DFT results

* bare AlAs(110), neutral Te atom on As's site, slab model with a 1.36 nm² lateral cell: r2SCAN+rVV10 average Te-host bond distance d_avg (surface atomic layer) 2.66 angstrom, ⟨d(Te–host)⟩ for Te in atomic layer 2 2.69 angstrom, avg. Te-host bond length (Te in atomic layer 3) 2.70 angstrom, average bond length between Te and its host neighbors in the fourth atomic layer 2.69 angstrom, d_avg of the Te–host bonds with Te in atomic layer 6 2.68 angstrom